DFT results

vacancy-ordered double perovskite Rb2PtCl6; r2SCAN+D3(BJ)-ATM; static k value: 5
Sr2Pt4Si3 (space group I-4m2, tetragonal), -3% equibiaxial strain in (100), other strain components zero; r2SCAN-L; R(589 nm): 47.49 %; real part of the complex refractive index at 589 nm: 2.566; absorption index k at 589 nm: 2.613; real part of the complex refractive index at 193 nm: 1.460; absorption index k at 193 nm: 1.571
YMn3Al3GaO12 (space group R-3, rhombohedral), magnetic ordering: UUD; PBEsol; maximum local spin moment: 3.140 μ_B; energy relative to the ferromagnetically initialized state: -24.80 meV per Mn atom
Sc2CoAl (space group P4/mmm, tetragonal), in the Sc2CoIn lattice; HISS; density of states within about 0.2 eV of the Fermi energy: 0.318 states/eV per atom; spin polarisation near the Fermi level: -6.95 %; maximum local spin moment: 1.750 μ_B
MgY2Pd3 (space group P4/mmm, tetragonal); LDA; volume: 19 Å³ per atom
TiNBr (space group R-3m, rhombohedral), -0.75% biaxial strain parallel to (0001); LDA; directionally averaged hole effective mass (harmonic mean): 0.693 m₀; elastic strain energy: 1.418 meV/atom; mean in-plane stress (negative in compression): -1.980 GPa
RbLiZnS2 (space group I-4m2, tetragonal); r²SCAN; elastic tensor component C33: 53.19 GPa; elastic tensor component C44: 15.79 GPa; VRH Poisson's ratio: 0.235; longitudinal sound speed in the polycrystalline material: 4.289 km/s; aggregate shear-wave velocity VS: 2.525 km/s; θD^el: 299.2 K
GdAg3Si2 (space group Imma, orthorhombic); PBE+U; unit cell dimension a: 8.431 Å; b-axis lattice constant: 9.832 Å; lattice constant c: 5.563 Å
ordered KZr0.5Ti0.5O3 (space group Cm, monoclinic), +1.6% uniaxial strain parallel to [100]; HSE06; unit cell dimension a: 10.81 Å; b-axis lattice constant: 4.057 Å; lattice constant c: 7.070 Å; ρ: 3.860 g/cc; average nearest-neighbor distance ⟨dNN⟩: 1.963 Å; smallest first-neighbour distance of oxygen: 1.438 Å
Y4PSe2O (space group P2/m, monoclinic); MACE-MPA-0 (machine-learned potential); lowest q = 0 optical phonon frequency ν_opt (minus sign if imaginary): 69.95 cm-1
Ba3GeBr2 (space group Immm, orthorhombic); PET-OMat-S (machine-learned potential); volume: 41 Å³ per atom
ordered GeS1.5Te0.5, 2D slab, strained -0.8% along both in-plane axes; r²SCAN; E_vac − EF: 5.3 eV
NbIr2Fe (space group Cmcm, orthorhombic); MACE-MPA-0 (machine-learned potential); volume: 14 Å³ per atom
HfZrSi2C4 (space group P3m1), +4.5% biaxial strain in the (0001) plane; PBEsol; calculated bandgap energy: 1.1 eV
YNbSe4 (space group I4_1/a, tetragonal), 4 GPa; HSE06; dilatation ΔV/V: -5.810 %
Ga2AlAs2Bi (space group P3m1, trigonal); GAM; volume: 28 Å³ per atom